First-principles data

WC predicts that Y$_6$NiPdAg$_4$ (space group #12) (remark: doubtful: it includes the strain energy of another functional's geometry) has a mixing energy relative to Y$_3$PdAg$_2$ and Y$_3$NiAg$_2$ in the P$\bar{3}$m1 structure of -0.950 meV/atom.